First-principles data

Q: What does DFT (r2SCAN) give for triclinic Cs2HgCd3Te5 (space group P-1)?
A: The energy of formation is -0.75 eV/atom.

Task: estimate the DFT (r2SCAN) result for trigonal Ra2SiO4 (space group P-3m1).
Answer: density 7.04 g/cm³, energy above competing phases 95 meV/atom and cohesive energy 5.78 eV/atom

Task: estimate the DFT (r2SCAN) result for rhombohedral Ba3SrCa3 (space group R3).
Answer: volume 54.6 Å³/atom

Task: estimate the Boltzmann equation in r²SCAN+rVV10 result for monoclinic PbInSeI (space group P21/m).
Answer: mean width of the phonons, as a share of their frequency, at 300 K by the Boltzmann equation in r2SCAN 8.50 %

Task: estimate the r²SCAN+U result for La7Mo7O30 (space group R-3) (remark: the magnetic order is undecided).
Answer: largest atomic moment 1.67 μB, magnetisation 0.06 T and lead of parallel spins over the best other order 0.0 meV per magnetic atom

Task: estimate the G₀W₀@r²SCAN result for tetragonal In2BrCl2 (space group P4/mmm).
Answer: narrowing of the bands at the Fermi level by G0W0 from r2SCAN -13 %, occupied bandwidth by G0W0 from r2SCAN 8.63 eV and quasiparticle weight Z at the Fermi level by G0W0 from r2SCAN 0.66

Task: estimate the r²SCAN+rVV10 result for rhombohedral Sr2Mg(BO3)2 (space group R-3m).
Answer: density 4.31 g/cm³ and cohesive energy 6.29 eV/atom

Q: What does hybrid DFT (HSE06) give for trigonal KHf2SbS6 (space group P-31m)?
A: The calculated least direct gap is 2.81 eV.

Task: estimate the DFT (r2SCAN) result for trigonal BeZrN2 (space group P3m1).
Answer: density 5.00 g/cm³, energy above competing phases 192 meV/atom and cohesive energy 6.14 eV/atom

Q: What does r²SCAN+rVV10 give for orthorhombic Na3W2O7 (space group Cmc21)?
A: The volume is 11.9 Å³/atom.

Q: What does r²SCAN+rVV10 give for rhombohedral Mg2Ga2TeSeBr4 (space group R3m)?
A: The volume is 27.0 Å³/atom.

Task: estimate the DFT (PBEsol) result for tetragonal ScSiSe (space group P4/nmm).
Answer: volume 18.0 Å³/atom